DFT results

Q: What does r²SCAN + harmonic transition-state theory give for an N vacancy near the interface of Si3N4 on polar Al0.25Ga0.75N surfaces (1.2 Å into the amorphous Si3N4 from interface 1, the metal face, (0001), of Al0.25Ga0.75N against Si3N4, total charge +2, reaction: H in the N vacancy → the vacancy + H on a nearby anion) (remark: one path at one site in one model; a higher saddle may be missing; more than one step, with one saddle converged; the products have a lower arrangement; only H's modes are counted, with one too many at the saddle; no tunnelling; not checked against measurements)?
A: The kinetic isotope effect on the reverse rate constant, kH/kD, at 125 °C is 1.2 and the kinetic isotope effect on the reverse rate constant, kH/kD, at 400 °C is 1.1.

Q: What does r²SCAN + harmonic transition-state theory give for an As DB (AsGaIn back-bonded) near Al2O3/In0.5Ga0.5As(001) with As termination (1.3 Å into the In0.5Ga0.5As from interface 1, the upper As-terminated (001) face of In0.5Ga0.5As against Al2O3, total charge 0, reaction: As• + H2O → As-OH + H) (remark: one path at one site in one model; the released atom ends up bonded, not free; an end point may not be fully relaxed; more than one step, with one saddle converged; only H's modes are counted; no tunnelling; not checked against measurements)?
A: The kinetic isotope effect on the reverse rate constant, kH/kD, at 125 °C is 1.9 and the kinetic isotope effect on the reverse rate constant, kH/kD, at 400 °C is 1.6.

Q: What does r²SCAN + harmonic transition-state theory give for host O atom near the interface of a-HfO2 on a-InGa3Zn2O8 (0.1 Å into the amorphous HfO2 from interface 2, total charge +1, reaction: O-H → H on another O, sought towards the channel's middle) (remark: one path at one site in one model; only H's modes are counted; no tunnelling; not checked against measurements)?
A: The kinetic isotope effect on the reverse rate constant, kH/kD, at 125 °C is 3.8 and the kinetic isotope effect on the reverse rate constant, kH/kD, at 400 °C is 2.4.

Q: What does r²SCAN + harmonic transition-state theory give for a Si dangling bond backed by two C and one N near the nitrided SiO2/4H-SiC(11-20) interface (0.6 Å into the 4H-SiC from interface 2, total charge -1, reaction: Si-H → bare Si + H in a nearby bond) (remark: one path at one site in one model; the bonds that change differ from those named; only H's modes are counted; no tunnelling; the same calculation in HSE06 missed its lab check)?
A: The kinetic isotope effect on the reverse rate constant, kH/kD, at 125 °C is 2.6 and the kinetic isotope effect on the reverse rate constant, kH/kD, at 400 °C is 1.9.

Task: estimate the r²SCAN + harmonic transition-state theory result for a regular O atom near the interface of amorphous Al2O3 on β-Ga2O3(-201) (3.4 Å into the amorphous Al2O3 from interface 2, total charge +1, reaction: O-H → H on another O, sought towards the channel's middle) (remark: one path at one site in one model; the products have a lower arrangement; only H's modes are counted; no tunnelling; not checked against measurements).
Answer: kinetic isotope effect on the reverse rate constant, kH/kD, at 125 °C 3.8 and kinetic isotope effect on the reverse rate constant, kH/kD, at 400 °C 2.3

Task: estimate the r²SCAN + harmonic transition-state theory result for an O vacancy near the interface of La-doped HfO2/SiO2 on Si(001) (4.8 Å into the amorphous HfO2 from interface 2, the first interface of SiO2 with HfO2, total charge +1, reaction: H in the O vacancy → the vacancy + H on a nearby anion) (remark: one path at one site in one model; the products have a lower arrangement; only H's modes are counted; no tunnelling; not checked against measurements).
Answer: kinetic isotope effect on the reverse rate constant, kH/kD, at 125 °C 4.9 and kinetic isotope effect on the reverse rate constant, kH/kD, at 400 °C 2.7

Task: estimate the r²SCAN + harmonic transition-state theory result for a Si dangling bond (backed by two O and one Si) near the interface of SiO2 on Si0.75Ge0.25(110) strained to Si (1.4 Å into the amorphous SiO2 from interface 1, total charge 0, reaction: Si-H + H2O → Si-OH + H2) (remark: one path at one site in one model; the products have a lower arrangement; only H's modes are counted; no tunnelling; not checked against measurements).
Answer: kinetic isotope effect on the reverse rate constant, kH/kD, at 125 °C 2.0 and kinetic isotope effect on the reverse rate constant, kH/kD, at 400 °C 1.9

Q: What does r²SCAN + harmonic transition-state theory give for host O atom near the interface of a-Al2O3 on a-InGaZn4O7 (6.4 Å into the amorphous InGaZn4O7 from interface 1, total charge +1, reaction: O-H → H on another O, sought towards the channel's middle) (remark: one path at one site in one model; the products have a lower arrangement; only H's modes are counted; no tunnelling; not checked against measurements)?
A: The kinetic isotope effect on the reverse rate constant, kH/kD, at 125 °C is 3.3 and the kinetic isotope effect on the reverse rate constant, kH/kD, at 400 °C is 2.2.

Task: estimate the r²SCAN + harmonic transition-state theory result for a threefold-coordinated N with a dangling bond (bonded to three Ga) near the SiO2/GaN(1-100) interface (0.8 Å into the GaN from interface 1, total charge 0, reaction: N• + H2 → N-H + H) (remark: one path at one site in one model; the products have a lower arrangement; only H's modes are counted; no tunnelling; not checked against measurements).
Answer: kinetic isotope effect on the reverse rate constant, kH/kD, at 125 °C 2.0 and kinetic isotope effect on the reverse rate constant, kH/kD, at 400 °C 1.7

Q: What does r²SCAN + harmonic transition-state theory give for an O vacancy near the interface of amorphous Al2O3 on bixbyite In2O3(001) (0.0 Å into the amorphous Al2O3 from interface 2, total charge +1, reaction: H in the O vacancy → the vacancy + H on a nearby anion) (remark: one path at one site in one model; the products have a lower arrangement; only H's modes are counted; no tunnelling; not checked against measurements)?
A: The kinetic isotope effect on the reverse rate constant, kH/kD, at 125 °C is 4.8 and the kinetic isotope effect on the reverse rate constant, kH/kD, at 400 °C is 2.6.

Task: estimate the r²SCAN + harmonic transition-state theory result for O-vacancy defect near the interface between Al2O3 and Ge(001) (0.4 Å into the amorphous Al2O3 from interface 1, the upper (001) face of Ge against Al2O3, total charge +1, reaction: H in the O vacancy → the vacancy + H on a nearby anion) (remark: one path at one site in one model; an end point may not be fully relaxed; may include a change elsewhere in the stack; the products have a lower arrangement; only H's modes are counted, with one too many at the saddle; no tunnelling; not checked against measurements).
Answer: kinetic isotope effect on the reverse rate constant, kH/kD, at 125 °C 1.1 and kinetic isotope effect on the reverse rate constant, kH/kD, at 400 °C 1.1

Q: What does r²SCAN + harmonic transition-state theory give for a Si dangling bond back-bonded to three Si atoms near the SiO2/Si(001) interface (model 3) (0.8 Å into the Si from interface 2, total charge -1, reaction: Si-H + H in a bond of the channel → bare Si + H2) (remark: one path at one site in one model; the bonds that change differ from those named; the products have a lower arrangement; only H's modes are counted; no tunnelling; the same calculation in HSE06 missed its lab check)?
A: The kinetic isotope effect on the reverse rate constant, kH/kD, at 125 °C is 3.7 and the kinetic isotope effect on the reverse rate constant, kH/kD, at 400 °C is 2.6.